Simulation summary

ωB97M-V/SMD//B3LYP-D4 with no outer waters predicts that aqueous [In(SO4)(OH)(H2O)4] (octahedral, singlet, ligand bound by 1 sulfuryl O; ligand, in any protonation state: sulfate) has a Wiberg bond order from In to the ligand's sulfuryl O of 0.40, a Wiberg bond order from In to hydroxide of 0.61, a lowest Wiberg bond order from In to water of 0.27 and a highest Wiberg bond order from In to water of 0.29.